First-principles data

With PBEsol ΔSCF on r2SCAN+rVV10 geometries, we obtain for a C atom (bonded to 3 H and C) of intact adsorbed BuPO3H2 on surface-hydroxylated anatase TiO2(001) (4.7 OH_t/nm²) (adsorbed at an areal density of 0.78/nm²) (remark: not checked against measurements; the real surface's full reconstruction is left out) a core-level C 1s binding-energy shift (relative to C bonded to 3 H and C in gaseous BuPO3H2) of -0.40 eV.
With r2SCAN on r2SCAN+rVV10 geometries, we obtain for reacted SiMe3(NMe2) (split into C4H12NSi (on Ta), CH2 (on Ta) and H (on Ta)) on bare θ-TaN(0001), ending in Ta (adsorbed at an areal density of 1.12/nm²) (remark: the surface is metastable, as it has a lower form; other products may be lower) a work function Φ of the adsorbate/substrate system of 3.54 eV.
With HSE06, we obtain for K on Dy's site in Dy2O3 (Ia-3) (on the 8a site with 6 O neighbours at a mean 2.28 Å) (remark: a charge may not be stable) a ZPL energy for electron capture by the -1 charge state of 4.40 eV, a lattice relaxation energy for electron capture by the -1 charge state of 1.18 eV, a mean phonon energy of the q → q − 1 electron-capture transition with q = -1 of 45 meV, a Huang–Rhys factor (lower bound) for electron capture in the -1 charge state of 26.2, a classical nonradiative multiphonon (NMP) barrier for electron capture in charge state -1 of 2.20 eV and an emission peak energy for radiative electron capture in charge state -1 of 3.22 eV.
With r2SCAN, we obtain for an In atom (bonded to 6 O; 3.48 Å from the defect) at interstitial H (charge -1; as H on metal; nearest metals Zn at 1.7 Å, Zn at 1.8 Å, Zn at 2.9 Å, Zn at 2.9 Å and In at 3.1 Å) in amorphous mixed oxide of indium, gallium and zinc in the atomic proportions 5:1:6 (remark: not checked against measurements; a learned potential made the glass; usually not the lowest form at this charge; without the cell's charged background, about 0.2 eV higher per unit of positive charge; with the core hole its sign may differ) an In 1s BE shift (initial state only) vs. mean In BE of the defect-free film of -0.22 eV and a defect-induced initial-state shift in the In 1s binding energy of the same atom of -0.01 eV.